DFT results

Task: estimate the mBEEF result for a (110) slab of tetragonal Sc₂ZnAl (space group P4/mmm) (d_slab = 7.0 Å).
Answer: workfunction 4.05 eV

Q: What does r2SCAN+SOC give for a neutral Pt vacancy in Ba2IrPtGe (space group P4/nmm) (30-atom cell)?
A: The electronic density of states near the Fermi level (within about 0.4 eV) is 0.443 states/eV per atom.

Task: estimate the PBEsol result for Ag4Al3 (space group R3).
Answer: bulk modulus B0 107 GPa

Q: What does r2SCAN+SOC give for a neutral Ca-on-Pt antisite (next to 3 Ca, 2 Ga and 4 Sn) in Ca2Pt2GaSn3 (space group Cm) (32-atom cell, from the pure elements) (remark: doubtful: it includes the strain energy of another functional's geometry)?
A: The defect formation enthalpy ΔHf is 2.96 eV.

Task: estimate the r2SCAN result for a (010) slab of monoclinic Ge₆SiC (space group Cm) (d_slab = 7.5 Å).
Answer: E_vac − E_VBM 4.82 eV

Q: What does HSE06 give for a (110) slab of tetragonal RuRh₂NiAl₄ (space group P4mm) (d_slab = 10.5 Å)?
A: The computed E_gap is 0.00 eV.

Task: estimate the r2SCAN result for Vac_Ta⁰ (site 4 of 5) in tetragonal ordered Ta₇W₀.₅Mo₀.₅ (space group P4/mmm) (relative to the pure elements, supercell of 32 atoms).
Answer: defect formation enthalpy ΔHf 3.38 eV

Q: What does LDA give for a neutral As interstitial in Sc2AsTe (space group P63/mmc) (32-atom cell) (remark: doubtful: the average over energy may be far from the value at the Fermi level itself, and can even change the other way)?
A: The electronic density of states near the Fermi level (within about 0.4 eV) is 0.474 states/eV per atom.

Q: What does r2SCAN give for Ir_Ti in karrooite (magnesium dititanate) (space group Cmcm) (1 of 12 replaced)?
A: The substitutional energy is 8.76 eV.

Task: estimate the optB88-vdW result for Si_Ge (4-fold site) in orthorhombic Ca₂Ir₄CuGe₃ (space group C222) (1 of 9 replaced).
Answer: electronic density of states near the Fermi level (within about 0.4 eV) 0.389 states/eV per atom

Q: What does HSEsol give for a 2D sheet of monoclinic ZrSeTe (space group Cm) (1 layer thick) (remark: doubtful: this k-mesh is coarse for a metal)?
A: The E_vac − E_VBM is 5.16 eV.

Task: estimate the r2SCAN+D3(BJ) result for a sheet of TaTe2 (space group P-6m2) (2 layers).
Answer: mean nearest-neighbour distance 2.792 Å, z_max − z_min of the atomic positions 10.54 Å and average interlayer spacing 6.906 Å

Task: estimate the HSE06 result for trigonal NbTi₂SiC₄ (space group P3m1).
Answer: computed E_gap 0.00 eV

Task: estimate the HSE06 result for a (100) slab of monoclinic AuAsTe (space group C2/m) (d_slab = 17.7 Å) (remark: doubtful: it includes the strain energy of another functional's geometry).
Answer: E_surf 0.23 J/m²

Q: What does HSE06 give for a (100) slab of orthorhombic LaPdSn₂ (space group Cmcm) (d_slab = 6.7 Å) (remark: doubtful: it includes the strain energy of another functional's geometry)?
A: The E_surf is 1.02 J/m².

Q: What does LDA give for tetragonal TiV₅Sb₂ (space group P4̄m2)?
A: The electronic density of states near the Fermi level (within about 0.4 eV) is 1.173 states/eV per atom.